GGA-PBEsol gives SnGe7 in P3m1 a formation energy from the elements of 0.04 eV atom⁻¹.
r²SCAN gives RbCuO$_{2}$ in No. 63 a formation energy from the elements of -1.14 eV atom⁻¹.
r²SCAN predicts that Sr$_{4}$BrCl$_{7}$ in No. 215 has a formation energy from the elements of -2.79 eV atom⁻¹.
vdW-DF-cx gives Sn$_{3}$Ge in No. 225 a formation energy from the elements of 0.06 eV atom⁻¹.
SevenNet-l3i5 (machine-learned potential) predicts that BaAgCuZn in R3m has a formation energy from the elements of -0.15 eV atom⁻¹.
SG4 predicts that Ca$_{8}$Pd$_{3}$Au in No. 89 has a formation energy from the elements of -0.45 eV atom⁻¹.
r2SCAN+SOC predicts that Y$_{2}$Ir$_{3}$Zn in No. 166 has a formation energy from the elements of -0.79 eV atom⁻¹.
HSE predicts that CuAl$_{3}$ in No. 223 has a formation energy from the elements of 0.01 eV atom⁻¹.
AM05 predicts that SrCu$_{2}$In$_{2}$ in No. 139 has a formation energy from the elements of -0.17 eV atom⁻¹.
AM05 gives WTi5C4Si2 in P3m1 (remark: doubtful: it includes the strain energy of another functional's geometry) a formation energy from the elements of -0.78 eV atom⁻¹.
vdW-DF-cx gives ScFeO$_{3}$ in No. 167 (remark: doubtful) a formation energy from the elements of -2.60 eV atom⁻¹.
PET-OMat-S (machine-learned potential) gives InNi$_{2}$Sn in No. 123 a formation energy from the elements of -0.06 eV atom⁻¹.
PET-MAD-S 1.6 (machine-learned potential) predicts that AgRu$_{2}$ in No. 140 has a formation energy from the elements of 0.98 eV atom⁻¹.
GGA-PBEsol gives BaPd2Au4 in I4/mmm a formation energy from the elements of -0.37 eV atom⁻¹.
GGA-PBEsol gives CuAl2Se4 in I-42m a formation energy from the elements of -0.59 eV atom⁻¹.
GGA-PBEsol gives MgCdPtO$_{4}$ in No. 74 a formation energy from the elements of -1.40 eV atom⁻¹.
TPSS gives W$_{3}$Nb in No. 40 (remark: doubtful: it includes the strain energy of another functional's geometry) a formation energy from the elements of 0.08 eV atom⁻¹.
GGA-PBEsol gives La2IrAg in R3m a formation energy from the elements of -0.41 eV atom⁻¹.
r²SCAN predicts that ZnHg₂TeSSe in P2₁, monoclinic has a formation energy from the elements of -0.40 eV atom⁻¹.
HSE gives BaSrCdMoO$_{6}$ in No. 216 a formation energy from the elements of -2.26 eV atom⁻¹.
r²SCAN gives Mg$_{6}$PtGa$_{2}$ in No. 189 a formation energy from the elements of -0.36 eV atom⁻¹.
GGA-PBEsol gives Pb$_{2}$Zn$_{2}$Se$_{3}$Te in No. 5 a formation energy from the elements of -0.38 eV atom⁻¹.
GGA-PBEsol predicts that TiZnGa$_{2}$ in No. 123 has a formation energy from the elements of -0.43 eV atom⁻¹.
SCAN gives LaIn$_{2}$BiTe$_{4}$ in No. 10 (remark: doubtful: it includes the strain energy of another functional's geometry) a formation energy from the elements of -0.67 eV atom⁻¹.